Computed values

HSE gives Mg3S2Se in Cc a calculated bandgap of 4.07 eV.